DFT results

* substrate-free ZrO₂ film 6 cation layers thick, cut parallel to the (100) plane of the antipolar Pbca crystal, Miller indices referred to a 10.1 × 5.3 × 5.1 Å cell, NH substituted for O, 2 per 27 Å² surface cell on each side: r²SCAN+rVV10 (remark: the same calculation in HSE06 missed its lab check; sensitive to the arrangement of H; the k-mesh can miss a band edge) ionisation energy I from bulk E_v (mean of top and bottom faces) 6.30 eV
* a free-standing (100) film of 6 cation layers cut from monoclinic (P21/c) HfO2, with 2 × (O replaced by NH) on each face per 27 Å² cell: HSE06 on r²SCAN+rVV10 geometries (remark: not checked against measurements; sensitive to the arrangement of H; the k-mesh can miss a band edge) average ionization potential of the two surfaces 6.38 eV, mean electron affinity of the two faces 1.49 eV, computed VBM–CBM gap (counting any surface states) 4.89 eV
* m-Hf₀.₅Zr₀.₅O₂ (100) slab in vacuum (P21/c, 6 cation layers), hafnium planes alternating with zirconium planes, each surface having 1 oxygen atom(s) per 27 Å² cell replaced with 2 chlorine atoms apiece: r²SCAN+rVV10 (remark: the same calculation in HSE06 missed its lab check; the k-mesh can miss a band edge) ionisation energy I from bulk E_v (mean of top and bottom faces) 9.01 eV